Simulation summary

formula  system  functional  R(B-C) in the transition-state geometry, new bond [Å]  R(C-Si) in the transition-state geometry, new bond [Å]  transition-state interatomic distance of the B–C bond broken in the reaction [Å]  νi(TS), lower bound [cm⁻¹]
otherwise H-terminated 4H-SiC(0001) with bilayer steps  reaction B(CH3)3(g) → B(CH3)2* + CH3* (dissociative adsorption; B(CH3)2 goes to the C atom and CH3 to the Si atom) at an atom of a step's edge and a top atom bonded to it (bare C and bare Si), 2.62 nm² simulation cell  r²SCAN+rVV10  2.55  2.41  1.62  111